DFT results

We ran r²SCAN on La3LiS7Si in #173 and found that its atomic volume is 23 Å³/atom.
We ran r2SCAN+U on Sr2CrSbO6 in I4/m and found that its atomic volume is 12 Å³/atom.
When Na4NiCr3Se8 in R-3m is calculated with r²SCAN, the atomic volume is 20 Å³/atom.
We ran r²SCAN on Ir3Se4Te2 in #12 and found that its atomic volume is 21 Å³/atom.
When CaRh4Sb12 in #204 is calculated with r²SCAN, the atomic volume is 24 Å³/atom.
We ran r²SCAN on LaRhAuSi2 in I-4m2 and found that its atomic volume is 18 Å³/atom.
When AgAlMg in #62 is calculated with r²SCAN, the atomic volume is 18 Å³/atom.
We ran r²SCAN on Ca2Pd2Y in #127 and found that its atomic volume is 25 Å³/atom.
We ran r²SCAN on K2PdCl2F4 in I4/mmm and found that its atomic volume is 19 Å³/atom.
We ran r2SCAN+rVV10 on CsLiNp2Te4 in #63 and found that its atomic volume is 36 Å³/atom.
We ran r²SCAN on NpO8P2Sr in #64 and found that its atomic volume is 13 Å³/atom.
When Cl3MoS2 in #14 is calculated with r2SCAN+U+rVV10, the atomic volume is 22 Å³/atom.
When NOSbTh2 in #119 is calculated with r²SCAN, the atomic volume is 21 Å³/atom.
We ran r²SCAN on BaMgZn in C2/m and found that its atomic volume is 32 Å³/atom.
When Sr2Pt4Zn3Sn in P-4m2 is calculated with r²SCAN, the atomic volume is 20 Å³/atom.
We ran r2SCAN+U on LiMnO(AsO4) in P-1 and found that its atomic volume is 10 Å³/atom.